Compound & Space group & Case & Theory & Remark & Result \\
\hline
RuMoNb$_{6}$ & I4/mmm & - & DFT-PBEsol & - & electronic DOS in a window of about ±0.2 eV centered on the Fermi energy 0.631 states/eV per atom; isotropic shear modulus μ (Hill approximation) 84.19 GPa; Hill-averaged Young's modulus 223.4 GPa; C$_{11}$ 323.2 GPa; C$_{12}$ 187.6 GPa; C$_{13}$ 141.7 GPa \\
(1 0 0) NiCoZr$_{4}$ surface & I422 & slab thickness = 12.7 Å & DFT (LDA) & - & electronic DOS in a window of about ±0.2 eV centered on the Fermi energy 1.286 states/eV per atom \\
RhSn2 & I4/mcm & (101) surface, 4.2 Å film & r2SCAN+SOC & - & electronic DOS in a window of about ±0.2 eV centered on the Fermi energy 0.623 states/eV per atom \\
Y6PdBi2 & P-62m & (10-10) surface, 7.2 Å film & SOGGA & - & electronic DOS in a window of about ±0.2 eV centered on the Fermi energy 1.255 states/eV per atom \\
Cr3Co & Cmcm & (001) surface, 6.0 Å film & DFT-PBEsol & doubtful & electronic DOS in a window of about ±0.2 eV centered on the Fermi energy 1.304 states/eV per atom; spin polarization near E$_{F}$ 29.42 %; maximum atom-resolved spin moment 1.450 Bohr magnetons \\
(1 0 1) Zn$_{5}$Sc$_{4}$Sr surface & P4/mmm & slab thickness = 10.0 Å & BEEF-vdW & - & electronic DOS in a window of about ±0.2 eV centered on the Fermi energy 1.129 states/eV per atom \\
Mg3Y3Ir2Au & P-62m & (10-10) surface, 12.7 Å film & hybrid DFT (HSE06) & - & electronic DOS in a window of about ±0.2 eV centered on the Fermi energy 0.502 states/eV per atom \\
TaWGe & P-62m & (10-10) surface, 12.2 Å film & DFT (r2SCAN) & - & electronic DOS in a window of about ±0.2 eV centered on the Fermi energy 0.504 states/eV per atom \\
Zr2S3 & R-3 & (11-20) surface, 6.1 Å film & r2SCAN+SOC & - & electronic DOS in a window of about ±0.2 eV centered on the Fermi energy 0.352 states/eV per atom \\
InLa$_{2}$Ge & Amm2 & - & SOGGA & - & electronic DOS in a window of about ±0.2 eV centered on the Fermi energy 1.030 states/eV per atom; ⟨v$_{F}$⟩ 2.253 10⁵ m/s \\
(0001) hcp Ba surface & P6$_{3}$/mmc & slab thickness = 14.2 Å & hybrid DFT (HSE06) & - & electronic DOS in a window of about ±0.2 eV centered on the Fermi energy 1.494 states/eV per atom \\
(10-11) Sn$_{3}$Au$_{2}$ surface & R-3c & slab thickness = 8.8 Å & DFT (r2SCAN) & - & electronic DOS in a window of about ±0.2 eV centered on the Fermi energy 0.384 states/eV per atom \\